DFT results

compound	symmetry	functional	remark	enthalpy of formation [eV per atom]	observed
Zr2CSn	R-3m	vdW-DF2	-	-0.67	-
Ba2PdPtTe2	Pc	SevenNet-l3i5 (machine-learned potential)	-	-1.19	-
SrCdSi	I-4m2	DFT-PBEsol	-	-0.35	-
TaVPt2Al2	P-4m2	DFT-PBEsol	-	-0.55	-
La4Pt2Cu5Ag	Fmm2	WC	doubtful: it includes the strain energy of another functional's geometry	-0.40	-
KNaAg2C4N4	P2/m	GAM	-	0.03	-
Hf2CB	P4/nmm	DFT (LDA)	-	-0.73	-
Ga7P2Sb5	R3m	DFT (LDA)	doubtful: it includes the strain energy of another functional's geometry	-0.14	-
In4BAs4Sb	R3m	optB88-vdW	doubtful: it includes the strain energy of another functional's geometry	0.10	-
wurtzite SiGe	-	DFT (r2SCAN)	-	0.03	-
alpha2-Ti3Al	-	DFT (LDA)	-	-0.29	formation enthalpy = -100.4 kJ/mol (300 K)
SrRu2O6	P-31m	DFT (r2SCAN)	-	-1.58	-